First-principles data

According to rev-vdW-DF2, the band of the rock of CH3 bonded to Ga (the 2nd highest in wavenumber of 3 such; 2 modes per cell) at the reacting site after the step GaMe3 → GaMe2* + Me* on clean Ir(111) (1.0 nm² cell) (remark: not checked against measurements; the product may have lower forms) has an infrared intensity (per cell, field normal to the surface) of 0.1 km/mol.